Simulation summary

| Crystal | Space group | System | Method | Remark | Result |
|---|---|---|---|---|---|
| the reaction tmm* → CH2C(CH)CH2* + H* on Si-terminated tetragonal WSi2(112) | - | tmm: trimethylenemethane | r2SCAN+rVV10//rev-vdW-DF2 | not checked against measurements | reaction energy (each species adsorbed separately) 0.01 eV |
| the gas-phase dissociative electron attachment e⁻ + Ti(SH)3 → Ti(SH)2 + SH⁻ | - | - | r2SCAN-D4//ωB97X-D3(BJ) | not checked against measurements | thermochemical threshold energy at 0 K 1.30 eV |
| elementary step HBr* + O* → OH* + Br* on tetragonal MoSi2(112) with Si termination | - | - | harmonic transition-state theory on r2SCAN+rVV10//rev-vdW-DF2 | the same calculation in rev-vdW-DF2 missed its lab check on barriers; the surface itself rearranges | log10 of the forward rate constant in s⁻¹ (200 °C, per site at unit coverages) 13.0; log10 of the forward rate constant in s⁻¹ (300 °C, per site at unit coverages) 12.7; log10 of the forward rate constant in s⁻¹ (400 °C, per site at unit coverages) 12.6; log10 of the backward rate constant in s⁻¹ (300 °C, per site at unit coverages) -3.1 |
| magnesia | - | interstitial H, charge -1, no free-carrier scattering, 1e20 defects/cm³ | r2SCAN + T-matrix and Boltzmann transport | this method missed its lab check on dopants that give free carriers; the defect's scattering is probably a little low | mean phonon-defect scattering rate (2 THz) 8.4 ns⁻¹; mean phonon-defect scattering rate (3 THz) 51 ns⁻¹; mean phonon-defect scattering rate (4 THz) 150 ns⁻¹; mean phonon-defect scattering rate (6 THz) 300 ns⁻¹; mean phonon-defect scattering rate (8 THz) 150 ns⁻¹; mean phonon-defect scattering rate (12 THz) 150 ns⁻¹ |
| gallium(III) nitride | - | As incorporated on the N sublattice, neutral, averaged over directions | r2SCAN + T-matrix and Boltzmann transport | this method missed its lab check | lattice thermal conductivity at 300 K (1e17 defects/cm³) 240 W/(m K); lattice thermal conductivity at 300 K (1e18 defects/cm³) 236 W/(m K); lattice thermal conductivity at 300 K (1e19 defects/cm³) 209 W/(m K); lattice thermal conductivity at 300 K (1e20 defects/cm³) 126 W/(m K); lattice thermal conductivity at 300 K (1e21 defects/cm³) 49.5 W/(m K) |
| diamond(100) slab with H surface coverage of 11.9 atoms per square nanometre, built from the bare (2×1) surface with symmetric dimers | - | removal of one surface atom as CH4(g), 1.01 nm² cell | r2SCAN+rVV10 | not checked against measurements; an upper bound; r2SCAN+rVV10's magnetism here may be an artefact | removal energy (at the easiest site found, with any ligands taken from the surface) 8.87 eV |
| Co(CO)3(NO) adsorbed on the bare (111) facet of Rh | - | coverage 1.01 per nm², intact | vdW-DF2 | at best metastable, as a reacted form is lower in r2SCAN+rVV10 | shortest bond from adsorbate C to surface Rh 1.94 Å |
| the aqueous equilibrium [Co(H2O)6]²⁺ + C6H4O2²⁻ ⇌ [Co(C6H4O2)(H2O)4] + 2 H2O | - | ligand, in any protonation state: catecholate | r2SCAN-D4/SMD//B3LYP-D4 with no outer waters | the same calculation in ωB97M-V/SMD missed its lab check; the method's mean absolute error on like measurements is 8.8 log units | log10 of the binding constant at 25 °C 24.7 |
| β-Si3N4(0001) surface with 6.0 NH2/nm² and 6.0 NH/nm² | - | reaction N-Hf(NMe2)3* + NH3 → N-Hf(NH2)(NMe2)2* + HNMe2 (co-reactant's ligand exchange; following N-H* + Hf(NMe2)4 → N-Hf(NMe2)3* + HNMe2; the grafted Hf is bonded to one NH and one NH2 of the surface), 1.50 nm² cell | HSE06-D3(BJ)//r2SCAN+rVV10 | r2SCAN+rVV10 missed its lab check on barriers | activation barrier (from the adsorbed state) 0.92 eV; transition-state energy (relative to the separated reactants) 0.19 eV; reverse barrier (from the adsorbed products) 0.37 eV |
| amorphous InGaZnO4 generated with a cooling rate of 3 K/ps | - | O atom (bonded to 2 In and 1 Ga; 3.69 Å from the defect) at interstitial H (charge +1; as a hydroxyl; nearest metals Zn at 2.4 Å, Zn at 2.4 Å, In at 2.6 Å, Zn at 2.7 Å and In at 2.9 Å) | LAK on r2SCAN geometries | such values missed their lab check; a learned potential made the glass | quadrupole coupling C_Q of ¹⁷O 3.68 MHz |
| hcp Ru(0001)/7 Cl atoms per nm²/hcp Ru(0001) junction | - | listed from the bottom up, close-packed rows parallel | LAK + Landauer transport | the same calculation in r2SCAN missed its lab check on sharp joins of pure metals; an idealized interface | specific resistance 1.02 fΩ m²; mean electron reflection probability 63.6 %; Landauer conductance per area 0.6218 ×10¹⁵ S/m² |
| SiF3N(CH3)2* → SiF2N(CH3)2* + F* on the Si-terminated CoSi2(111) surface | - | - | rev-vdW-DF2 | not checked against measurements | reaction energy (each species adsorbed separately) -0.72 eV |
| the reaction Ni(Cp)* → Ni(cyclo[CCHCHCHCH])* + H* on Ni-terminated δ-Ni2Si(100) (axes b < a < c) | - | - | harmonic transition-state theory on RPBE//rev-vdW-DF2 | - | log10 of the forward rate constant in s⁻¹ (200 °C) 4.2; log10 of the forward rate constant in s⁻¹ (300 °C) 5.7; log10 of the forward rate constant in s⁻¹ (400 °C) 6.8; log10 of the backward rate constant in s⁻¹ (300 °C, per site at unit coverages) 10.5 |
| the gas-phase dissociative electron attachment e⁻ + MoCl2(NCMe)2 → MoCl2(NCMe)⁻ + MeCN | - | NCMe: acetonitrile | PBE0-D3(BJ)//ωB97X-D3(BJ) | not checked against measurements; a ground state's spin is unsure | thermochemical threshold energy at 0 K -1.02 eV |
| hydroxyl-covered (0001) face of alpha-Al2O3 with 15.3 bridged OH groups/nm² | - | band of the antisymmetric Hf-Cl stretch of Cl bonded to Hf (one mode per cell) at the reacting site before the step O-H* + O-HfCl3* → (O)2HfCl2* + HCl (earlier: HfCl4 binds at O-H and loses Cl as HCl), 1.4 nm² cell | rev-vdW-DF2 | such values missed their lab check in r2SCAN+rVV10; less sure, as it couples to atoms that were held | harmonic wavenumber 299 cm-1 |
| V–Zn pair (neutral atoms, isolated) | - | lowest electronic state found, the interaction energy over the bare nuclei's repulsion | scalar-relativistic r2SCAN | not checked against measurements | screening function (0.6 Å apart) 0.0371; screening function (0.7 Å apart) 0.0247; screening function (0.8 Å apart) 0.0173 |
| pentatitanium trisilicide | P63/mcm | 0.2 at.% excess Si | r2SCAN + dilute-defect thermodynamics | this method missed its lab check on diffusion in compounds; uses lower magnetic states in which it wasn't relaxed | effective activation energy at 300 °C of diffusion by the divacancy, formation plus migration (in the basal plane) 7.00 eV |
| ZrO2(-111) (monoclinic, hydroxylated, bridging OH at 4.5 nm⁻²) | - | O atom (in C6H17N2OZr; bonded to H and Zr, and to Zr of the surface) of the adsorbed product of the step O-Zr(NEtMe)3* + H2O → O-Zr(NEtMe)2(OH)* + HNEtMe (earlier: Zr(NEtMe)4 binds at O-H and loses NEtMe as HNEtMe), coverage 0.75 per nm² | r2SCAN on r2SCAN+rVV10 geometries | the product may have lower forms | Bader charge of O (ground state) -1.37 e; Bader charge of O (with the core hole, counting its charge) -0.83 e; adsorbate's gain of Bader electrons with the core hole (which overstates the charge transfer) 0.21 |
| thermal ALD of NiAl with Ni(1,4-diisopropyl-1,4-diazabutadiene)2, Al(CH3)3 and H2 dosed in that order onto the (110) face of NiAl terminated by both aluminum and nickel | - | doses: 10 Pa for 2 s then 100 Pa for 10 s then 100 Pa for 10 s, with 5 s purges, iPr-dad: 1,4-diisopropyl-1,4-diazabutadiene | a mean-field microkinetic model on rev-vdW-DF2 (worse than guessing on published processes) | this model missed its lab check; the model has no sink for the precursor's carbon, so any that stays limits growth; no growth of NiAl, with solid AlN favoured; that may be false, as this functional puts deposition too far uphill; not yet steady | net Al growth per cycle (100 °C) 0.016 atoms/nm²; net Ni growth per cycle (100 °C) 0.062 atoms/nm²; net Al growth per cycle (200 °C) 0.00 atoms/nm²; net Ni growth per cycle (200 °C) 0.00 atoms/nm² |
| GeRhSc | Pnma | r2SCAN structure, axes b < a < c | PBEsol + Boltzmann transport with a constant mean free path | not checked against measurements | transverse orbital magnetoresistance Δρ/ρ (averaged over three axes, with field times mean free path at 100 T nm) 0.77 %; transverse orbital magnetoresistance Δρ/ρ (averaged over three axes, with field times mean free path at 1000 T nm) 26 %; longitudinal orbital magnetoresistance Δρ/ρ (averaged over three axes, with field times mean free path at 100 T nm) 0.39 %; longitudinal orbital magnetoresistance Δρ/ρ (averaged over three axes, with field times mean free path at 1000 T nm) 11 % |
| NH3 on amorphous SiO2 (4.1 F per nm²) | - | coverage 0.69 per nm², intact | RPA@PBEsol//r2SCAN+rVV10 | not checked against measurements; one small patch, and a learned potential made the glass; the surface is metastable, as it has a lower form | adsorption energy (negative if bound) -0.47 eV |
| 4H-SiC | P63mc | P on Si's site next to interstitial O, 4H polytype, charge 0, spin 1/2, on the hexagonal site of Si, about Cs symmetry, nucleus: C with 4 Si at 1.88 to 1.89 Å, 4.43 Å from the atom with the most spin, mean of 2 alike | r2SCAN on HSE06 geometries | this charge is never the stable one | net spin on the atom (in its Voronoi cell) 0.011 electrons |
| the reaction Ir(chd)* + O* → Ir(cyclo[CH2CHCHCHCHCH])* + OH* on Ir(111) | - | chd: 1,3-cyclohexadiene | harmonic transition-state theory on optB88-vdW//rev-vdW-DF2 | the same calculation in rev-vdW-DF2 missed its lab check on barriers | log10 of the forward rate constant in s⁻¹ (200 °C, per site at unit coverages) 2.0; log10 of the forward rate constant in s⁻¹ (300 °C, per site at unit coverages) 3.9; log10 of the forward rate constant in s⁻¹ (400 °C, per site at unit coverages) 5.2; log10 of the backward rate constant in s⁻¹ (300 °C, per site at unit coverages) 5.5 |
| amorphous TiO2 with 4.1 OH per nm² | - | reaction O-H* + MoO2(acac)2 → O-MoO(OH)(acac)2* (MoO2(acac)2 = bis(acetylacetonato)dioxomolybdenum), 1.46 nm² cell | HSE06-D3(BJ)//r2SCAN+rVV10 | r2SCAN+rVV10 missed its lab check on barriers; a higher saddle may lie on the way; a lower path may exist; a lower, reacted state exists; one patch of a glass that a learned potential made | activation barrier (from the adsorbed state) 1.38 eV |
| H–Xe pair (neutral atoms, isolated) | - | lowest electronic state found, spin-unrestricted | scalar-relativistic r2SCAN | - | net number of unpaired spins (0.25 Å apart) 1; net number of unpaired spins (0.3 Å apart) 1; net number of unpaired spins (0.35 Å apart) 1; net number of unpaired spins (0.4 Å apart) 1; net number of unpaired spins (0.45 Å apart) 1; net number of unpaired spins (0.5 Å apart) 1 |
| titanium tin carbide MAX phase | P63/mmc | - | r2SCAN+SOC + Boltzmann transport | the same calculation in r2SCAN missed its lab check | electron mean free path at 295 K, as ρλ over the phonon-limited resistivity (along a) 9.40 nm; electron mean free path at 295 K, as ρλ over the phonon-limited resistivity (along c) 9.78 nm; current-weighted electron mean free path at 295 K (along a) 10.0 nm; current-weighted electron mean free path at 295 K (along c) 10.2 nm |
| β-ZrF4(-111) slab | - | reaction Zr* + 4 F* + 2 Hhfac(g) → Zr vacancy + ZrF2(hfac)2(g) + 2 HF(g) at a top Zr atom (originally bonded to 6 F), 1.80 nm² cell | HSE06-D3(BJ)//r2SCAN+rVV10 | r2SCAN+rVV10 missed its lab check on which materials etch | overall reaction energy per atom removed 2.07 eV |
| a-InGaZnO (In:Ga:Zn = 1:1:4) | - | In atom (bonded to 5 O at 2.04 to 2.19 Å), defect-free, quenched sample 3 | r2SCAN with semicore states | such values missed their lab check, which had only other elements; a learned potential made the glass | quadrupole coupling C_Q of ¹¹⁵In 282 MHz |
| exchange reaction MoO2Br2(g) + Al(CH3)2Cl(g) → MoO2BrCl(g) + Al(CH3)2Br(g) | - | - | ωB97X-D3(BJ) | - | reaction entropy at 298 K and 1 bar 6.1 J/(mol K); zero-point contribution to the reaction enthalpy 0.3 kJ/mol |
| bare Cu(111) | - | reaction [C4H9S]* + HfCp(NMe2)3 → NMe2* + [C4H9S]Hf(C5H5)(NMe2)2 (HfCp(NMe2)3 = (cyclopentadienyl)tris(dimethylamido)hafnium) at a full inhibitor layer of butanethiol (bound by BuSH → C4H9S* + ½ H2; 6.1 per nm²), less one molecule per cell,, 1.48 nm² cell | r2SCAN+rVV10 | not checked against measurements; a surface atom is drawn up, over an unknown barrier; an inhibitor lifts off the surface, over an unknown barrier; from a constrained structure, not a true saddle | transition-state energy (relative to the separated reactants) 2.82 eV; activation barrier (from the adsorbed state) 3.59 eV |
| aluminum nitride | - | Ge incorporated on the Al sublattice, net spin 0 μB at charge +1 and 1 μB at charge 0 | HISS + one-dimensional multiphonon theory with HSE06 coupling | one charge is never the lowest (negative U); from an extrapolated curve; other routes probably dominate; near or past the s-wave limit, so it only shows fast capture; such values missed their lab check badly, and real capture can be far faster | direct multiphonon capture cross-section at 300 K (electron capture at charge +1) 6.1e-14 cm² |
| TiSi | Pnma | (111) surface, outer planes as cut: Si/Ti/Ti/Si at depths of 0.0/0.3/0.5/0.8 Å, axes: 6.5 × 3.6 × 5.0 Å | r2SCAN+rVV10//rev-vdW-DF2 | not checked against measurements | work function 4.18 eV |